Crystal & Symmetry & Case & Theory & Remark & Maximum zone-center phonon frequency (no LO-TO splitting) [cm⁻¹] \\
\hline
trigonal BaH$_2$CdO$_2$Cl$_2$ & P3m1 & - & DFT-PBEsol & without LO-TO splitting & 3607 \\
AgIn2AsS2 & I-4m2 & - & DFT (LDA) & without LO-TO splitting & 304 \\
tetragonal Li$_2$TlPO$_4$ & I-42m & - & DFT-PBEsol & without LO-TO splitting & 960 \\
orthorhombic InAl$_3$N$_3$P & Amm2 & - & PET-OMat-S (machine-learned potential) & without LO-TO splitting & 548 \\
tetragonal TaZrCrRu & P4mm & at the lattice parameters of TaNbCrRu & MACE-MPA-0 (machine-learned potential) & without LO-TO splitting & 253 \\
tetragonal MgIn$_2$SnAs$_4$ & I-42m & (001) in-plane biaxial strain of +1% & DFT-PBEsol & without LO-TO splitting & 279 \\
CaSr3S4 & P4/mmm & +3% biaxial strain in the (100) plane, other dimensions held & DFT-PBEsol & without LO-TO splitting & 255 \\
orthorhombic TiZr$_2$N & Immm & at the lattice parameters of HfZr$_2$N & PET-MAD-S 1.6 (machine-learned potential) & without LO-TO splitting & 551 \\
orthorhombic IrInS & Pmn2$_1$ & - & SOGGA & without LO-TO splitting & 425 \\
hexagonal LaLuO$_3$ (lanthanum lutetium oxide) & P-6m2 & - & SevenNet-l3i5 (machine-learned potential) & without LO-TO splitting & 636 \\
cubic MgHf$_3$N$_4$ & Pm-3m & - & MACE-MPA-0 (machine-learned potential) & without LO-TO splitting & 456 \\
GaInAsBi & P3m1 & - & PET-OMat-S (machine-learned potential) & without LO-TO splitting & 230 \\
cubic CdSnF$_6$ & Fm-3m & at the lattice parameters of CaSnF$_6$ & DFT-r2SCAN & without LO-TO splitting & 618 \\
orthorhombic Cs$_2$H$_2$FCl$_3$ & Fmm2 & - & optB88-vdW & without LO-TO splitting & 2282 \\
tetragonal CsZnTlH$_4$ & I4mm & - & DFT-r2SCAN & without LO-TO splitting & 1470 \\
trigonal ZrHf$_2$SSe$_5$ & P3m1 & at the lattice parameters of ZrPt$_2$SSe$_5$ & rVV10 & without LO-TO splitting & 300 \\
rhombohedral Ba$_2$ZnCuAl$_6$ & R-3m & - & DFT-PBEsol & without LO-TO splitting & 381 \\
trigonal In$_6$As$_5$N & P31m & (10-10) in-plane biaxial strain of +0.5% & CHGNet 0.3.0+D3(BJ) (machine-learned potential) & without LO-TO splitting & 344 \\
cubic Bi$_3$InO & Pm-3m & - & DFT-HSE06 & without LO-TO splitting & 71 \\
orthorhombic PbZnSnTe$_3$ & Imm2 & at the lattice parameters of PbCdSnTe$_3$ & MACE-MPA-0 (machine-learned potential) & without LO-TO splitting & 131 \\
tetragonal Rb$_2$WOCl$_5$ & I4mm & - & DFT-r2SCAN & without LO-TO splitting & 970 \\
tetragonal Ca$_2$PdIn & P4/mmm & - & rev-vdW-DF2 & without LO-TO splitting & 208 \\
SnSSe & P63mc & - & optB88-vdW & without LO-TO splitting & 300 \\
cubic Sr$_2$AuAs & Fm-3m & at the lattice parameters of Ba$_2$AuAs & WC & without LO-TO splitting & 109 \\
Ti3AgGa2 & P4/mmm & - & DFT-PBEsol & without LO-TO splitting & 269 \\
tetragonal CoSi$_2$ (cobalt disilicide) & I4/mcm & - & SevenNet-0 (machine-learned potential) & without LO-TO splitting & 303 \\
monoclinic GaSeBr & P2$_1$/m & at the lattice parameters of GaSeCl & HSE06+D3 & without LO-TO splitting & 338 \\
tetragonal W$_3$Ge$_4$ & I4/mmm & - & SevenNet-0 (machine-learned potential) & without LO-TO splitting & 199 \\
orthorhombic Cu$_2$HgZrSe$_2$Te$_2$ & Fmm2 & - & DFT-PBEsol & without LO-TO splitting & 258 \\
monoclinic MgGa$_2$Se$_2$Te$_2$ & C2 & under biaxial strain of +2% in the (100) plane, other dimensions fixed & DFT-PBEsol & without LO-TO splitting & 251 \\
monoclinic CsTlIn$_2$I$_4$ & P2/m & - & SevenNet-l3i5 (machine-learned potential) & without LO-TO splitting & 69 \\
tetragonal Cs$_2$Sr$_2$SbAs & P4mm & - & DFT-r2SCAN & without LO-TO splitting & 145 \\